compound, space group, system, functional, remark, result
wurtzite gallium(III) nitride, -, "Mn_{Ga}-F_{N} pair, overall spin moment 4 μB when the defect charge is 0, 5 μB when it is -1", HISS + one-dimensional multiphonon theory with HSE06 coupling, "one charge is never the lowest (negative U); may be a broken-symmetry spin state; it has rearranged away from the named sites; such values missed their lab check badly, and real capture can be far faster", "direct multiphonon-emission cross section for conduction-band electron capture at 300 K, q = 0 2.1e-14 cm²"
diamond cubic silicon, -, "Ga_{Si}-B_{Si} pair, overall spin moment 1 μB when the defect charge is -1, 0 μB when it is -2", HSE06 + one-dimensional multiphonon theory, "the pair isn't bound at some charges; the carrier changes its orbital on the way; from an extrapolated curve; other routes probably dominate; such values missed their lab check badly, and real capture can be far faster", "direct multiphonon-emission cross section for conduction-band electron capture at 300 K, q = -1 3.4e-20 cm²; direct multiphonon-emission cross section for conduction-band electron capture at 150 K, q = -1 4.9e-22 cm²; direct multiphonon-emission cross section for conduction-band electron capture at 450 K, q = -1 3e-19 cm²; Cn (300 K, direct multiphonon capture, defect charge q = -1 before capture) 7e-13 cm³/s; local Arrhenius activation energy of the electron-capture cross-section σn at about 300 K, trap charge -1 before capture 0.15 eV"
baddeleyite-type hafnia, -, "Al_{Hf}-Al_{Hf} pair, net magnetization 1 μB (q = -1), 0 μB (q = -2), metastable geometry for q = -2", DD-r²SCAN + one-dimensional multiphonon theory with HSE06 coupling, "one charge is never the lowest (negative U); one vibration describes it poorly; the carrier changes its orbital on the way; the host also self-traps holes; from an extrapolated curve; near or past the s-wave limit, so it only shows fast capture; such values missed their lab check badly, and real capture can be far faster", "direct multiphonon hole capture cross-section at 300 K, charge state -2 5.3e-12 cm²"
α-Al2O3, R-3c, "F on O's site next to interstitial H, net spin 0 μB at charge +2 and 1 μB at charge +1, in a metastable form at charge +2", DD-r²SCAN + one-dimensional multiphonon theory with HSE06 coupling, "one charge is never the lowest (negative U); the pair isn't bound at some charges; one vibration describes it poorly; from an extrapolated curve; other routes probably dominate; such values missed their lab check badly, and real capture can be far faster", "direct multiphonon-emission cross section for conduction-band electron capture at 300 K, q = +2 1.5e-14 cm²"
monoclinic ZrO2, P21/c, "vanadium (V, which isn't a vacancy) on Zr's site, net spin 2 μB at charge -1 and 3 μB at charge -2", r²SCAN + one-dimensional multiphonon theory with HSE06 coupling, "from an extrapolated curve; such values missed their lab check badly, and real capture can be far faster", "direct multiphonon-emission cross section for conduction-band electron capture at 300 K, q = -1 3.3e-19 cm²"
beta-silicon nitride, -, "Tc_{Si}, overall spin moment 0 μB when the defect charge is -1, 1 μB when it is -2", DD-r²SCAN + one-dimensional multiphonon theory with HSE06 coupling, "a lower electronic state was found; the carrier changes its orbital on the way; from an extrapolated curve; such values missed their lab check badly, and real capture can be far faster", "direct multiphonon-emission cross section for conduction-band electron capture at 300 K, q = -1 1.6e-19 cm²"
β-gallium(III) oxide, C2/m, "Pd_{Ga}, Ga site surrounded by 6 O atoms averaging 2.00 Å away, m_tot(q = +1) = 0 μB, m_tot(q = 0) = 1 μB", HISS + one-dimensional multiphonon theory with HSE06 coupling, "from an extrapolated curve; other routes probably dominate; depends on where the coupling is taken; such values missed their lab check badly, and real capture can be far faster", "direct multiphonon-emission cross section for conduction-band electron capture at 300 K, q = +1 3.2e-18 cm²"
monoclinic IGZO, P2/m, "W_{In}-Hf_{In} pair, cations ordered, sites In with 6 O at a mean 2.19 Å and In with 6 O at a mean 2.19 Å, net moment 1 μB at charge +3 and 2 μB at charge +2, taken in its metastable configuration at charge +3", DD-r²SCAN + one-dimensional multiphonon theory with HSE06 coupling, "the pair isn't bound at some charges; from an extrapolated curve; other routes probably dominate; such values missed their lab check badly, and real capture can be far faster", "direct multiphonon-emission cross section for conduction-band electron capture at 300 K, q = +3 8e-16 cm²"
α-quartz SiO2, P3221, "Ge on Si's site next to interstitial H, net spin 1 μB at charge 0 and 0 μB at charge -1", r²SCAN + one-dimensional multiphonon theory with HSE06 coupling, "it has rearranged away from the named sites; one charge is never the lowest (negative U); from an extrapolated curve; other routes probably dominate; such values missed their lab check badly, and real capture can be far faster", "direct multiphonon hole capture cross-section at 300 K, charge state -1 5.7e-21 cm²"
rutile titania, -, "vanadium substitutional on Ti, overall spin moment 0 μB when the defect charge is +1, 1 μB when it is 0", HSE06 + one-dimensional multiphonon theory, "depends on the cell's size; from an extrapolated curve; other routes probably dominate; such values missed their lab check badly, and real capture can be far faster", "direct multiphonon-emission cross section for conduction-band electron capture at 300 K, q = +1 2.2e-16 cm²; direct multiphonon-emission cross section for conduction-band electron capture at 150 K, q = +1 2.8e-16 cm²; direct multiphonon-emission cross section for conduction-band electron capture at 450 K, q = +1 1.9e-16 cm²; Cn (300 K, direct multiphonon capture, defect charge q = +1 before capture) 2.7e-09 cm³/s; local Arrhenius activation energy of the electron-capture cross-section σn at about 300 K, trap charge +1 before capture -0.01 eV"
zinc-blende gallium(III) arsenide, F-43m, "C_{i}, net magnetization 1 μB (q = +1), 2 μB (q = 0), metastable geometry for q = +1", DD-r²SCAN + one-dimensional multiphonon theory with HSE06 coupling, "the spin is unsure; from an extrapolated curve; such values missed their lab check badly, and real capture can be far faster", "direct multiphonon hole capture cross-section at 300 K, charge state 0 8.4e-15 cm²"
4H-silicon carbide, P63mc, "V_{Si}-B_{C} pair, hk configuration, C(h) and Si(k) sites, total magnetic moment 1 μ_B for q = -2 and 0 μ_B for q = -3", HSE06 + one-dimensional multiphonon theory, "the same atoms are lower as another defect; such values missed their lab check badly, and real capture can be far faster", "direct multiphonon-emission cross section for conduction-band electron capture at 300 K, q = -2 5.1e-20 cm²; direct multiphonon-emission cross section for conduction-band electron capture at 150 K, q = -2 4.4e-21 cm²; direct multiphonon-emission cross section for conduction-band electron capture at 450 K, q = -2 1.6e-19 cm²; Cn (300 K, direct multiphonon capture, defect charge q = -2 before capture) 1e-12 cm³/s; local Arrhenius activation energy of the electron-capture cross-section σn at about 300 K, trap charge -2 before capture 0.08 eV"
wurtzite ZnO, P63mc, "Au on Zn's site, net spin 0 μB at charge +1 and 1 μB at charge 0", r²SCAN + one-dimensional multiphonon theory with HSE06 coupling, "one vibration describes it poorly; other routes probably dominate; such values missed their lab check badly, and real capture can be far faster", "direct multiphonon-emission cross section for conduction-band electron capture at 300 K, q = +1 4.1e-16 cm²"
cubic diamond (carbon), -, "O_{C}-Be_{C} pair, overall spin moment 1 μB when the defect charge is +1, 0 μB when it is 0", HISS + one-dimensional multiphonon theory with HSE06 coupling, "from an extrapolated curve; such values missed their lab check badly, and real capture can be far faster", "direct multiphonon hole capture cross-section at 300 K, charge state 0 2.2e-14 cm²"
w-aluminum nitride, -, "O_{i}, net magnetization 1 μB (q = -1), 0 μB (q = -2), metastable geometry for q = -2", HISS + one-dimensional multiphonon theory with HSE06 coupling, "one charge is never the lowest (negative U); one vibration describes it poorly; depends on where the coupling is taken; such values missed their lab check badly, and real capture can be far faster", "direct multiphonon-emission cross section for conduction-band electron capture at 300 K, q = -1 1.8e-19 cm²"
cubic zinc telluride, F-43m, "Cl_{Te}, overall spin moment 1 μB when the defect charge is 0, 0 μB when it is -1", HISS + one-dimensional multiphonon theory with HSE06 coupling, "one charge is never the lowest (negative U); one vibration describes it poorly; other routes probably dominate; such values missed their lab check badly, and real capture can be far faster", "direct multiphonon hole capture cross-section at 300 K, charge state -1 1.6e-24 cm²"